Q: What does r2SCAN+rVV10 and r2SCAN give for tin(IV) selenide in #166?
A: The frequency of the strongest IR mode is 148 1/cm, the IR intensity of the most intense mode is 710 km/mol, the ΣI_IR is 748 km/mol and the frequency of the highest polar LO mode is 260 1/cm.

Task: estimate the r²SCAN result for BiPt3O8 in #186 (at 300 kelvin) (remark: metallic, and in good metals electrons carry most of the heat; the lattice part leaves out scattering by electrons, so may be too high).
Answer: phonon thermal conductivity in the a direction inside one 100 nm grain 10 W/m·K, intragrain lattice thermal conductivity along b for a grain size of 100 nm 10 W/m·K and κL along c in a single 100 nm grain 2.4 W/m·K

Q: What does r2SCAN + SOC give for hole-type charge carriers in 1T-zirconium ditelluride (remark: The undoped crystal's own electrons and holes change the coefficient by 10 μV/K or more up to 10²⁰ per cm³ at 300 K, up to 10²¹ at 600 K and up to 10²¹ at 900 K, and the second set's often at heavier doping and lower temperature too. Those values, of which some even have their sign reversed, hang on the overlap, and on giving electrons and holes the same relaxation time. r2SCAN can close a real gap. HSE06 gives these bands no gap)?
A: The 300 K Seebeck coefficient when doped to 1e+18 carriers per cubic centimeter is -16 uV/K, the 300 K Seebeck coefficient when doped to 1e+19 carriers per cubic centimeter is -16 uV/K, the 300 K Seebeck coefficient when doped to 1e+20 carriers per cubic centimeter is -15 uV/K and the 300 K Seebeck coefficient when doped to 1e+21 carriers per cubic centimeter is 9 uV/K.

Q: What does r2SCAN and r2SCAN+rVV10 give for SrGaAlTe4 in #125?
A: The static k value is 11.

Q: What does r2SCAN+rVV10 give for CsSnSe2S in #2?
A: The root-mean-square displacement of Cs along one axis at 298 K is 0.175 Å, the root-mean-square displacement of Sn along one axis at 298 K is 0.132 Å, the root-mean-square displacement of Se along one axis at 298 K is 0.150 Å and the root-mean-square displacement of S along one axis at 298 K is 0.149 Å.

Q: What does r²SCAN give for inverse perovskite Sc3InN?
A: The λ is 0.17, the share of the total EPC constant due to the three lowest-frequency phonon branches is 6 %, the superconducting transition temperature is 0.00 K, the superconducting Tc from anisotropic theory is 0.00 K, the electronic heat capacity coefficient renormalised by electron-phonon coupling is 6.5 mJ/(K² mol of formula units) and the density of states at the Fermi level for both spins is 0.47 per eV per atom.

Task: estimate the r²SCAN result for Sr3(BO3)2 in R-3c (at 300 K).
Answer: upper cut-off frequency enclosing 50% of the integrated spectral thermal conductivity κ(ω) for 100 nm grains 111 1/cm and upper cut-off frequency enclosing 90% of the integrated spectral thermal conductivity κ(ω) for 100 nm grains 308 1/cm

Q: What does r²SCAN give for BiRhTiO6 in #149?
A: The vibrational contribution to the free energy at 50 K is 63 meV/atom, the vibrational contribution to the free energy at 100 K is 62 meV/atom, the vibrational contribution to the free energy at 200 K is 52 meV/atom, the vibrational contribution to the free energy at 298 K is 36 meV/atom, the vibrational contribution to the free energy at 600 K is -52 meV/atom and the vibrational contribution to the free energy at 1000 K is -225 meV/atom.

Task: estimate the r2SCAN+rVV10 result for αII-vanadium oxyphosphate (at 300 kelvin).
Answer: phonon thermal conductivity in the a direction inside one 100 nm grain 11 W/m·K, intragrain lattice thermal conductivity along b for a grain size of 100 nm 11 W/m·K and κL along c in a single 100 nm grain 2.1 W/m·K

Q: What does r²SCAN give for TmPtAl in #62?
A: The plasma frequency is 3.8 eV, the root mean square electron velocity on the Fermi surface is 0.51 ×10⁶ m/s, the Allen–Dynes logarithmically averaged phonon energy is 11 meV, the root-mean-square phonon energy ħω_2 weighted by electron–phonon coupling is 17 meV, the λ⟨(ħω)²⟩ is 100 meV² and the energy below which phonons contribute 50% of the EPC constant λ is 11 meV.

Q: What does r2SCAN + SOC give for holes in SrCuP in P63/mmc (remark: The undoped crystal's own electrons and holes change the coefficient by 10 μV/K or more up to 10²⁰ per cm³ at 300 K, up to 10²⁰ at 600 K and up to 10²⁰ at 900 K, and the second set's often at heavier doping and lower temperature too. Those values hang on the overlap, and on giving electrons and holes the same relaxation time. r2SCAN can close a real gap. HSE06 gives these bands a gap of 0.35 eV)?
A: The 300 K Seebeck coefficient when doped to 1e+18 carriers per cubic centimeter is 3 uV/K, the 300 K Seebeck coefficient when doped to 1e+19 carriers per cubic centimeter is 9 uV/K, the 300 K Seebeck coefficient when doped to 1e+20 carriers per cubic centimeter is 51 uV/K and the 300 K Seebeck coefficient when doped to 1e+21 carriers per cubic centimeter is 21 uV/K.

Task: estimate the HSE result for Ca2WO5 in #5.
Answer: optical dielectric constant 3.26, refractive index 1.80, birefringence magnitude 0.083, reflectance in the transparent region below the gap 0.082 and electronic part of the polarisability (αel) 12.3 Å³ per formula unit

Q: What does r²SCAN give for orthorhombic silver(I) thiocyanate?
A: The distance to the convex hull is 276 meV/atom, the E_coh per atom is 4.34 eV/atom and the calculated density is 3.41 g/cm³.
When AgSCN (C2/c) is measured, the density is 3.746 g/cm³.

Task: estimate the r2SCAN+rVV10 result for LaInTe2 in #38.
Answer: Δa/a (%) per 1% ΔV/V 0.33, relative change in lattice constant b (%) for a volume expansion of 1% 0.33 and percent change in lattice parameter c per 1% change in volume 0.34

Task: estimate the HSE06 + SOC result for mobile electrons in rubidium tetrafluoroborate in #62.
Answer: 300 K Seebeck coefficient when doped to 1e+18 carriers per cubic centimeter -421 uV/K, 300 K Seebeck coefficient when doped to 1e+19 carriers per cubic centimeter -229 uV/K and 300 K Seebeck coefficient when doped to 1e+20 carriers per cubic centimeter -76 uV/K

Q: What does r²SCAN give for LaPdIn2 in Cmcm?
A: The plasma frequency is 3.3 eV, the root mean square electron velocity on the Fermi surface is 0.34 ×10⁶ m/s, the Allen–Dynes logarithmically averaged phonon energy is 8.5 meV, the root-mean-square phonon energy ħω_2 weighted by electron–phonon coupling is 10 meV, the λ⟨(ħω)²⟩ is 80 meV² and the energy below which phonons contribute 50% of the EPC constant λ is 8.8 meV.

Q: What does r²SCAN give for YTeO4F in #12?
A: The frequency of the highest phonon mode is 919 1/cm, the highest long-wavelength LO phonon frequency ωLO is 919 1/cm, the ⟨ωph⟩ is 336 1/cm, the Debye temperature from the first moment of the phonon density of states is 644 K, the largest phonon band gap is 272 1/cm and the ZPE is 62.4 meV/atom.

Q: What does r²SCAN give for HoPt2In in #194?
A: The vibrational contribution to the free energy at 50 K is 18 meV/atom, the vibrational contribution to the free energy at 100 K is 11 meV/atom, the vibrational contribution to the free energy at 200 K is -17 meV/atom, the vibrational contribution to the free energy at 298 K is -58 meV/atom, the vibrational contribution to the free energy at 600 K is -226 meV/atom and the vibrational contribution to the free energy at 1000 K is -509 meV/atom.

Q: What does r²SCAN give for orthorhombic Ru2Ge3?
A: The √⟨u_a²⟩ of Ru at 298 K is 0.055 Å, the u_rms(Ru) along b at 298 K is 0.056 Å, the √⟨u_c²⟩ of Ru at 298 K is 0.053 Å, the √⟨u_a²⟩ of Ge at 298 K is 0.077 Å, the u_rms(Ge) along b at 298 K is 0.081 Å and the √⟨u_c²⟩ of Ge at 298 K is 0.072 Å.

Task: estimate the HSE06 + SOC result for Cu2HgGeSeS3 in #8.
Answer: Seebeck coefficient at zero doping and T = 600 K -495 uV/K and Seebeck coefficient at zero doping and T = 900 K -328 uV/K

Q: What does r²SCAN give for LuBi2O4Cl in P4/mmm?
A: The average second-order on-site IFC of Lu atoms is 180 N/m, the average second-order on-site IFC of Bi atoms is 230 N/m, the average second-order on-site IFC of O atoms is 164 N/m and the average second-order on-site IFC of Cl atoms is 32 N/m.

Task: estimate the HSE06 + SOC result for mobile electrons in cubic double perovskite Ba2BiTaO6.
Answer: 600 K Seebeck coefficient when doped to 1e+18 carriers per cubic centimeter -641 uV/K, 600 K Seebeck coefficient when doped to 1e+19 carriers per cubic centimeter -444 uV/K, 600 K Seebeck coefficient when doped to 1e+20 carriers per cubic centimeter -252 uV/K and 600 K Seebeck coefficient when doped to 1e+21 carriers per cubic centimeter -103 uV/K

Task: estimate the r²SCAN result for Nb3Se2 in #139.
Answer: ρ(300 K) 28 μΩ-cm

Task: estimate the r²SCAN result for yttrium carbodiimide in #12.
Answer: frequency of the strongest IR mode 2103 1/cm, IR intensity of the most intense mode 11143 km/mol, ΣI_IR 15609 km/mol and frequency of the highest polar LO mode 2262 1/cm